crystal  space group  theory  result  expt.
monoclinic Sc2O3  -  r²SCAN  electronic permittivity 4.63; lowest optical vibration at Γ 120 cm⁻¹; highest vibration at Γ, with the longitudinal shift 738 cm⁻¹; mean frequency of the polar vibrations 228 cm⁻¹  Sc2O3 (Ia-3): electronic permittivity = 3.96 (square of refractive index)
Hf3ZrO8  P-1  r²SCAN  electronic permittivity 4.82; lowest optical vibration 86 cm⁻¹; highest vibration at Γ, with the longitudinal shift 784 cm⁻¹  -
NaAlF4  Cmcm  r²SCAN  electronic permittivity 1.83  -
CaScB3O7  Cmm2  r²SCAN  electronic permittivity 3.46; lowest optical vibration at Γ 134 cm⁻¹; highest vibration at Γ, with the longitudinal shift 1327 cm⁻¹  -
beta-Al2TiO5  -  r²SCAN  electronic permittivity 3.85; lowest optical vibration at Γ 167 cm⁻¹; highest vibration at Γ, with the longitudinal shift 957 cm⁻¹; lowest polar vibration 167 cm⁻¹; static birefringence 1.89  -
Rb2ZrAs2  Ibam  r²SCAN  electronic permittivity 5.93; lowest optical vibration at Γ 43 cm⁻¹; highest vibration at Γ, with the longitudinal shift 291 cm⁻¹  -
NaSbSe2  R-3m  r²SCAN  electronic permittivity 10.64; lowest optical vibration at Γ 48 cm⁻¹; highest vibration at Γ, with the longitudinal shift 206 cm⁻¹; mean frequency of the polar vibrations 49 cm⁻¹  -
BaSiO2(CN2)  Cm  PBE0  electronic permittivity 2.57; lowest optical vibration at Γ 68 cm⁻¹; highest vibration at Γ, with the longitudinal shift 2314 cm⁻¹  -
CsLuHgTe3  Cmcm  HSEsol  electronic permittivity 6.58; lowest optical vibration at Γ 29 cm⁻¹; highest vibration at Γ, with the longitudinal shift 162 cm⁻¹  -
LiReO4  I41/a  r²SCANh  electronic permittivity 2.95; lowest optical vibration at Γ 66 cm⁻¹; highest vibration at Γ, with the longitudinal shift 1014 cm⁻¹  -
KN3H  P1  HSE06  electronic permittivity 2.11; lowest optical vibration at Γ 20 cm⁻¹; highest vibration at Γ, with the longitudinal shift 3582 cm⁻¹  -
LiInTe2  Pmc21  r²SCAN  electronic permittivity 6.39  -